Computed values

Within r2SCAN+rVV10, Y6S3Te2Se4 [P1] (remark: doubtful: it includes the strain energy of another functional's geometry) is found to have an E_f of -2.08 eV per atom.

Ag2GeSTe2 [Cmc2_1] was studied in HSE06, where its E_f equals -0.17 eV per atom.